{"formula": "ZrSn2Se6", "sg": "C2/m, monoclinic", "xc": "optB88-vdW", "average volume per atom [Å3/atom]": 27.2}
{"formula": "Mg2Si2PSbAs2", "sg": "C2, monoclinic", "case": "+3% isotropic strain within the (001) plane", "xc": "DFT-r2SCAN", "remark": "without LO-TO splitting", "highest-frequency Γ mode without LO–TO splitting [cm⁻¹]": 417}
{"formula": "Rb2NaAsBr2Cl4", "sg": "I4/mmm, tetragonal", "xc": "DFT-PBEsol", "effective mass of electrons [m_e]": 0.48}
{"formula": "BaSc2O2", "sg": "I4/mmm, tetragonal", "xc": "HISS", "remark": "without LO-TO splitting", "highest-frequency Γ mode without LO–TO splitting [cm⁻¹]": 566}
{"formula": "In2Al4P3Sb3", "sg": "P3m1, trigonal", "case": "-3% isotropic strain within the (11-20) plane", "xc": "DFT-PBEsol", "average volume per atom [Å3/atom]": 25.3}
{"formula": "α-tin monoxide", "sg": "P4/nmm, tetragonal", "case": "ε_[110] = -1%, uniaxial", "xc": "v2-sregTM", "calculated energy gap [eV]": 0.00, "measured": "unstrained SnO (P4/nmm): band gap 0.7 eV (indirect, optical absorption)"}
{"formula": "LiBSnO4", "sg": "I-4", "xc": "GW (G0W0 from HSE06)", "calculated energy gap [eV]": 5.97}
{"formula": "Ba2CdBi2", "sg": "Cmc21, orthorhombic", "xc": "PET-OMat-S (machine-learned potential)", "modulus of rigidity (Hill average) [GPa]": 13.40, "Young's modulus (Voigt–Reuss–Hill average) [GPa]": 34.07, "isotropic Poisson ratio (VRH)": 0.271, "aggregate compressional wave velocity V_P [km/s]": 2.570, "S-wave velocity of the polycrystalline material [km/s]": 1.440, "Θ_D (elastic) [K]": 137.9}
{"formula": "ordered Sn0.5Ge2.5C", "sg": "Cmm2, orthorhombic", "case": "at p = 6 GPa", "xc": "DFT-r2SCAN", "remark": "doubtful: the cell's symmetry or starting geometry may have kept it from a lower structure", "density of electronic states g(E) within roughly 0.2 eV on either side of the Fermi level [states/eV per atom]": 0.206}
{"formula": "Mg2PbS3", "sg": "P-3m1, trigonal", "xc": "r2SCAN+D3(BJ)", "average volume per atom [Å3/atom]": 20.0}
{"formula": "Co2Zn2Ge", "sg": "P-3m1", "xc": "SevenNet-0 (machine-learned potential)", "modulus of rigidity (Hill average) [GPa]": 38.28, "Young's modulus (Voigt–Reuss–Hill average) [GPa]": 102.9, "stiffness matrix element C11 [GPa]": 171.9, "stiffness matrix element C12 [GPa]": 101.1, "stiffness matrix element C13 [GPa]": 66.90, "stiffness matrix element C33 [GPa]": 175.9}
{"formula": "TiHfC2", "sg": "R-3m", "xc": "DFT-r2SCAN", "average volume per atom [Å3/atom]": 11.3}